Calculated properties

r2SCAN+rVV10 predicts that the etch step *Hf + *NH2 + HF(g) + H2O(g) → *Hf-F + H2O(g) + NH3(g) (HF turning NH2 into NH3, with H2O as the proton's relay) on aminated (001) surface of monoclinic HfO$_2$, with 3.8 bridging NH$_2$ and 3.8 bridging OH per nm² (1.06 nm² cell) (remark: the surface is metastable, as it has a lower form) has a d(Hf–F) of the new bond in the product of 1.98 Å.
r2SCAN+rVV10 predicts that the etch step (*O)2HfF2 + HF(g) + H2O(g) → (*O)HfF3 + *OH + H2O(g) (HF breaking the Hf-O back bond, with H2O as the proton's relay; once the site has reacted with 1 HF; Hf in place of the reacting Si atom; the site also has a dative bond to *OH) on hydroxylated α-cristobalite SiO$_2$(101) (4.9 OH/nm², single silanols) (1.63 nm² cell) has a newly formed Hf–F bond distance in the product state of 1.93 Å and a newly formed O–H bond distance in the product state of 0.97 Å.